First-principles data

At the DD-PBE0 on HSE06 geometries level, a Tc atom occupying an Al lattice site (Tc_Al) in wurtzite AlN (space group P6_3mc, #186) (charge -2, spin 2, about Cs symmetry, nucleus: Al with 4 N at 1.81 to 1.90 Å, 3.24 Å from the atom with the most spin) shows a quadrupole coupling eQVzz/h of ²⁷Al of -5.21 MHz and a net spin on the atom (in its Voronoi cell) of 0.015 electrons.
At the DFT-HSE06 level, the Hf-Mg pair (Hf_Al–Mg_Al) in θ-Al2O3 (space group C2/m, #12) (charge +1, spin 1/2, on the Al site with 6 O at a mean 1.93 Å and the Al site with 6 O at a mean 1.93 Å, about C1 symmetry, nucleus: Al with 4 O at 1.73 to 1.83 Å, 1.83 Å from the atom with the most spin) (remark: HSE06, which gave the structure, may spread the hole too far) shows a quadrupole coupling eQVzz/h of ²⁷Al of 10.2 MHz, a field-gradient asymmetry η of 0.38, a net spin on the atom (in its Voronoi cell) of -0.004 electrons, a net s spin on the atom (in its PAW sphere) of -0.003 electrons, a net p spin on the atom (in its PAW sphere) of -0.005 electrons and a net d spin on the atom (in its PAW sphere) of 0.001 electrons.